Calculated properties

Task: estimate the DFT (r2SCAN) result for Fe3AlO6 (space group No. 148).
Answer: largest atomic moment 3.84 μB, magnetisation 0.00 T and lead of parallel spins over the best other order -300 meV per magnetic atom

Task: estimate the r2SCAN+U result for NaFeCrO5 (space group P21).
Answer: largest atomic moment 3.69 μB, magnetisation 0.00 T and lead of parallel spins over the best other order -248.6 meV per magnetic atom

Q: What does DFT (r2SCAN) give for MnAsO4·H2O (space group No. 15)?
A: The largest atomic moment is 3.26 μB, the magnetisation is 0.00 T and the lead of parallel spins over the best other order is -10 meV per magnetic atom.

Q: What does r2SCAN+U+rVV10 give for vanadium oxydichloride (VOCl2) (space group No. 44)?
A: The largest atomic moment is 0.73 μB and the magnetisation is 0.00 T.

Q: What does r2SCAN+U give for CrV4O6 (space group No. 12) (remark: the magnetic order is undecided)?
A: The largest atomic moment is 2.38 μB, the magnetisation is 0.00 T and the lead of parallel spins over the best other order is -176 meV per magnetic atom.

Task: estimate the DFT (r2SCAN) result for PaPtGe (space group No. 216).
Answer: largest atomic moment 0.65 μB, magnetisation 0.15 T, size of the spin polarisation at Fermi level 6 % and lead of parallel spins over the best other order 8 meV per magnetic atom

Q: What does hybrid DFT (HSE06) give for NaMo2F7 (space group No. 225)?
A: The largest atomic moment is 1.70 μB, the magnetisation is 0.00 T and the lead of parallel spins over the best other order is -140 meV per magnetic atom.

Q: What does DFT (r2SCAN) give for Mn2SnSe2S2 (space group No. 65)?
A: The largest atomic moment is 4.35 μB, the magnetisation is 0.00 T and the lead of parallel spins over the best other order is -79 meV per magnetic atom.